Computed values

Calculations on dissociative electron attachment to gas-phase ZnClBr yielding ZnCl⁻ + Br with CCSD(T)//ωB97X-D3(BJ) (remark: not checked against measurements) yield a thermochemical threshold energy at 0 K of 1.79 eV.
Calculations on W at an interstitial site in alpha-As2Se3 with DD-RSH-CAM (remark: a lower state may be missing; a further charge may be stable; this method missed its lab check) yield a highest stable charge of 3 e and a lowest stable charge of -2 e.
With rev-vdW-DF2//r2SCAN+rVV10, we obtain for the reaction O-H* + HfCp2Cl2 → O-Hf(C5H5)Cl2* + CpH (HfCp2Cl2 = dichlorobis(cyclopentadienyl)hafnium) on a-MoO3 with 4.1 OH/nm² (Mo native oxide model) (1.46 nm² cell) (remark: not checked against measurements; includes a surface proton's move; one patch of a glass that a learned potential made) a reaction energy (from the separated reactants to the separated products) of -0.57 eV.
Calculations on HfCl4 adsorbed on a full inhibitor layer of butanoic acid (bound by nPrCOOH + NH2* → C4H7O2* + NH3; 4.3 per nm²) on amorphous Si3N4, surface groups: 4.3 NH2/nm² + 4.3 NH/nm² (1.16 nm² cell) with transition-state theory on ωB97M-V//r2SCAN+rVV10 (remark: not checked against measurements; one patch of a glass that a learned potential made; the slab has a lower form; with estimated vibrations) yield a Arrhenius activation energy of molecular desorption (250 °C) of 1.42 eV, a log10 of the rate constant of molecular desorption in s⁻¹ (150 °C) of 1.9, a log10 of the rate constant of molecular desorption in s⁻¹ (250 °C) of 5.1 and a log10 of the rate constant of molecular desorption in s⁻¹ (350 °C) of 7.3.
Calculations on a surface Si atom (bonded to 4 Ni and Si, and to F of the adsorbate; 0.1 Å above the adsorbate-free surface's top heavy atom) beside reacted CH2F2 (split into CH2F (on Si) and F (on Si)) on clean NiSi(010) slab (Miller indices referred to the Pnma cell with b shortest) (coverage 0.89 per nm²) with r2SCAN on r2SCAN+rVV10 geometries (remark: the thin slab distorts; the surface is metastable, as it has a lower form; other products may be lower) yield a Bader charge of Si (ground state) of 1.04 e and a Bader charge of Si (with the core hole, counting its charge) of 0.38 e.
Calculations on the elementary step CH3CH2CH2C* + * → CH3CH2CHC* + H* on NbSi2(10-12) with Si termination with rev-vdW-DF2 (remark: not checked against measurements) yield a reaction energy (each species adsorbed separately) of -0.07 eV.
With r2SCAN+rVV10//rev-vdW-DF2, we obtain for an adlayer of BH on Ru(10-15) (1.35 nm² cell) (remark: the surface itself rearranges) a mean formation energy per adsorbate (20.7 per nm², against BH3(g) and H2(g)) of -1.82 eV, a mean formation energy per adsorbate (21.4 per nm², against BH3(g) and H2(g)) of -1.78 eV and a mean formation energy per adsorbate (23.6 per nm², against BH3(g) and H2(g)) of -1.62 eV.
Calculations on the reactant complex of the gas-phase abstraction Ru(EtCp)(dmpd) + CH3 → Ru(cyclo[C(CHCH3)CHCHCHCH])(dmpd) + CH4 (doublet; dmpd: 2,4-dimethylpentadienyl) with ωB97X-D3(BJ) yield a C-H distance (bond that the reaction breaks) of 1.10 Å, a C-H Mayer bond order (bond that the reaction breaks) of 0.93, a C-H distance (bond that the reaction forms) of 2.84 Å and a C-H Mayer bond order (bond that the reaction forms) of 0.00.